According to r2SCAN, NaOH (R3m) has a density ρ of 2.22 g/cm3. In the lab, NaOH (Cmcm) shows a density of 2.03 g/cm³.
At the r2SCAN level, TiReTc2 (Fm-3m) shows a logarithmic average phonon frequency ω_log in r2SCAN of 18.2 meV, a clean-limit London penetration depth (r2SCAN) of 52 nm, a r2SCAN superconducting coherence length in the clean limit of 45 nm, a Fermi-surface variation of the superconducting energy gap Δ calculated with r2SCAN of 53 %, a r2SCAN product λ⟨ω²⟩ of EPC constant and mean square phonon frequency of 335 meV² and a thermodynamic critical field μ₀H_c(T = 0 K) of 108 mT.
At the r2SCAN with spin-orbit coupling, by independent particles and with the shift to HSE06's gap, at long wavelengths level, RaTeI (P4bm) (gap: HSE06, wavelength: 589, thickness: 500) shows an index of refraction n(λ → ∞) at the independent-particle level with spin-orbit effects of 2.75 and a static-limit birefringence Δn(0) at the independent-particle level (SOC included) of 0.749.
According to r2SCAN+rVV10, Mo4Zn3S8Cl6 (P312) has a net magnetic moment μ of 0.00 μB/atom.
According to PBEsol, YB3O6 (yttrium metaborate) (C2) has a density ρ of 2.97 g/cm3.
At the r2SCAN level, β-SnF2 (P212121) shows a density ρ of 4.75 g/cm3 and a cohesion energy of 4.07 eV/atom. In the lab, SnF2 (C2/c) shows a cohesive energy of 3.81 eV per atom (heats of formation). In the lab, SnF2 (monoclinic, C2/c) shows a density of 4.87 g/cm³ (293 K).
At the PBEsol level, Bi2AuSm (P4/nmm) shows a f-electron excitation energy to the unoccupied bands in the Hubbard-I approximation of 6.2 eV.
At the r2SCAN level, Rb2LiScF6 (Fm-3m) shows a net magnetic moment μ of 0.00 μB/atom.
At the PBEsol with the coupling to phonons level, LaTh2BiSb2 (P-3m1) shows a γ of 10.98 mJ/(mol K²).
At the r2SCAN level, Ba3Ga3Ge2TaO14 (P321) shows a hydrostatic charge constant (dh) of 0.0 pC/N, a largest shear component of the piezoelectric tensor dij of 11.0 pC/N and a max. thickness-shear k² of 4.3 %.
At the r2SCAN level, Sn4As3 (R-3m) shows an electron-phonon resistivity at 300 K along the direction of highest conductivity of 18.31 micro-ohm cm.
According to PBEsol, PbAs (Fm-3m) has a net magnetic moment μ of 0.00 μB/atom.
According to r2SCAN+rVV10, Ge2SiH (P-1) has an electron effective mass averaged in the layer plane of 0.20 mₑ.
According to r2SCAN+D4, orthorhombic bismuth(III) selenide (Pnma) has a density ρ of 7.56 g/cm3 and an E_compound − E_competing phases of 12 meV/atom. In the lab, Bi2Se3 (hexagonal, R-3m) shows a density of 7.5 g/cm³ (298 K).
According to r2SCAN, for the best-conducting or the mean polarisation, AuCuBa (P63/mmc) (wavelength: 633, thickness: 10) (remark: above a zero of ε1 at 1.27 eV that is too damped to count) has a lowest plasmon energy (best-conducting or mean polarization) of 7.50 eV.
At the r2SCAN level, Li2HfF6 (lithium hexafluorohafnate) (P-31m) shows a net magnetic moment μ of 0.00 μB/atom.
According to r2SCAN, LuPt2Te6 (P-3m1) has a minimum directional plasma frequency of 2.00 eV, a largest principal plasma frequency of 2.98 eV, an rms Fermi velocity of 5.57 10⁵ m/s, a resistivity × mean free path (ρλ) of 39.0 10⁻¹⁶ Ω m², a best-axis ρλ product of 32.3 10⁻¹⁶ Ω m² and a ρ0λ along the worst transport axis of 66.3 10⁻¹⁶ Ω m².
According to DD-r2SCANH with spin-orbit coupling, LiCs2PS4 (C2/c) has a difference between the lowest direct and fundamental band gaps (E_dir − Eg) in DD-r2SCANH of 0.00 eV.
According to LDA against the same mixture, Sn2BiTe2 (R3m) (compare: mixture) has a formation energy with respect to competing phases (LDA) of 123 meV/atom.
At the r2SCAN level, Sn2PbGeS4 (Cm) shows a density ρ of 5.14 g/cm3 and a cohesion energy of 3.58 eV/atom.
At the r2SCAN level, Cs3HfTe3I (P63) shows an optical dielectric constant of 6.03.
According to r2SCAN+rVV10, Li2TeO3 (lithium tellurite) (Cmc21) has a net magnetic moment μ of 0.00 μB/atom.
At the r2SCAN level, In2PtLi (Fm-3m) shows a width of the photon-energy interval showing hyperbolic behaviour of 0.00 eV, a C* value in CIELAB colour space of 8, a L* of 73, a colour coordinate a* of -6, a yellowness (b*) of -5 and a minimum principal-axis plasma energy ħω_p,min of 7.24 eV.
At the r2SCAN level, Li2NaSb (F-43m) shows an optical dielectric constant of 8.64, a lowest zone-center optical phonon frequency of 100 1/cm, a highest optical phonon frequency for q → 0 including the nonanalytic term of 284 1/cm and a mean infrared-active phonon frequency of 100 1/cm.